First-principles data

At the vdW-DF3-opt2 level, Ir substituting for Pt in fluorite-type PtAl2 (Fm-3m) (1 in 8) shows an energy of substitution of 0.56 eV.
At the DFT (PBEsol) level, Ir_Pt (site 4 of 4) in Pt9CuSn2 (P4/mmm, no. 123) (1 in every 18 substituted) shows an energy of substitution of 0.68 eV.
According to DFT (r2SCAN), Ge_As (8-fold site) in Sr2Ag4SbAs3 (C222, no. 21) (1 in every 9 substituted) has an energy of substitution of 0.32 eV.
At the DFT (PBEsol) level, In_Zn in Ca3ZnO (R-3m, no. 166) (1 in every 7 substituted) shows an energy of substitution of -1.07 eV.
According to r2SCAN+rVV10, Au_Co in MoRuCoAl9 (R3, no. 146) (1 in every 4 substituted) (remark: doubtful: it includes the strain energy of another functional's geometry) has an energy of substitution of -0.19 eV.
According to MACE-MPA-0+D3(BJ) (machine-learned potential), Se_Te in ZnSb2Te (R3m, no. 160) (1 in every 7 substituted) has an energy of substitution of -0.49 eV.
According to DFT-LDA, Rh_Ir (site 2 of 3) in W2Ir5Pt (Amm2, no. 38) (1 in every 20 substituted) (remark: doubtful: it includes the strain energy of another functional's geometry) has an energy of substitution of -0.04 eV.
According to DFT (PBEsol), Zr_W in WCoPt2 (I4/mmm, no. 139) (1 in every 9 substituted) has an energy of substitution of -2.40 eV.
At the DFT (r2SCAN) level, Al substituting for Zn in ZnTiSiO5 (Cc) (1 in 4) shows an energy of substitution of -2.28 eV.
According to PET-MAD-S 1.6 (machine-learned potential), Nb_Sc in rock salt ScN (1 in every 16 substituted) has an energy of substitution of 1.48 eV.
At the PET-MAD-S 1.6+D3(BJ) (machine-learned potential) level, Ge_Al in SrAl2Te4 (Cccm, no. 66) (1 in every 8 substituted) shows an energy of substitution of 1.65 eV.
According to PET-OMat-S+D3(BJ) (machine-learned potential), Al_Zn (site 1 of 2) in Sr2Zn2As3 (C2/m, no. 12) (1 in every 12 substituted) has an energy of substitution of -0.19 eV.
At the DFT (PBEsol) level, Mn_Ni in Ca2Rh3Ni (R-3m, no. 166) (1 in every 4 substituted) shows an energy of substitution of 0.26 eV.
At the SevenNet-0 (machine-learned potential) level, Re_Pd in Cu3Au-type PdCu3 (1 in every 8 substituted) shows an energy of substitution of 1.87 eV.
According to MS1, Te_Br in Rb2PdI2Br4 (I4/mmm, no. 139) (1 in every 16 substituted) (remark: doubtful: it includes the strain energy of another functional's geometry) has an energy of substitution of 1.34 eV.
At the optB86b-vdW level, Pt_Au in Nb6RhAu (Pm-3, no. 200) (1 in every 4 substituted) (remark: doubtful: it includes the strain energy of another functional's geometry) shows an energy of substitution of -1.12 eV.
According to DFT (PBEsol), Ag_Co in L12 TaCo3 (1 in every 24 substituted) has an energy of substitution of 1.67 eV.
According to BEEF-vdW, Se substituting for S in Zr5Pb3S (P63/mcm) (1 in 4) (remark: doubtful: it includes the strain energy of another functional's geometry) has an energy of substitution of 0.90 eV.
According to DFT (PBEsol), S_O (site 4 of 6) in Ta2GeO6 (Cc, no. 9) (1 in every 24 substituted) has an energy of substitution of 4.64 eV.
According to vdW-DF-cx, Pd_Nb in 2H-NbS2 (1 in every 8 substituted) has an energy of substitution of 2.98 eV.
At the PET-OMat-S (machine-learned potential) level, Ga_Si (site 1 of 3) in Y2FePt3Si4 (C222, no. 21) (1 in every 12 substituted) shows an energy of substitution of 0.20 eV.
At the r2SCAN+SOC level, Sc_Nb (site 2 of 2) in Nb2C (Pnma, no. 62) (1 in every 16 substituted) shows an energy of substitution of 0.54 eV.
At the DFT-LDA level, Cl_Te in rock salt SnTe (Fm-3m, no. 225) (1 in every 16 substituted) shows an energy of substitution of -0.25 eV.
At the r2SCAN+rVV10 level, N substituting for O (site 2 of 8) in Hf3ZrO8 (Pm) (1 in 16) shows an energy of substitution of 5.15 eV.
At the DFT (r2SCAN) level, Zr_Bi in Y2BiO2 (I4/mmm, no. 139) (1 in every 5 substituted) shows an energy of substitution of 2.51 eV.
According to hybrid DFT (HSE06), Mn substituting for Ge in β-Ge3N4 (P63/m) (1 in 18) has an energy of substitution of 1.81 eV.
According to DFT (PBEsol), S_N (next to 3 V and 3 W) in CrV2WN4 (P-6m2, no. 187) (1 in every 16 substituted) has an energy of substitution of 3.00 eV.
At the rVV10 level, Cr_Mn in MnTe2 (Cmcm, no. 63) (1 in every 8 substituted) shows an energy of substitution of 0.26 eV.
According to TM, Ca substituting for Cd in cinnabar CdTe (P3121) (1 in 12) (remark: doubtful: it includes the strain energy of another functional's geometry) has an energy of substitution of -2.35 eV.
According to DFT (r2SCAN), Sb_Pb in TiPdPb (F-43m, no. 216) (1 in every 8 substituted) has an energy of substitution of -0.62 eV.
At the DFT (r2SCAN) level, Fe_Co in La5Co2Sn (Fmmm, no. 69) (1 in every 8 substituted) (remark: doubtful: it includes the strain energy of another functional's geometry) shows an energy of substitution of 0.91 eV.
According to SevenNet-l3i5 (machine-learned potential), Se_O (site 3 of 3) in brownmillerite-type Ca2Al2O5 (1 in every 20 substituted) has an energy of substitution of 4.65 eV.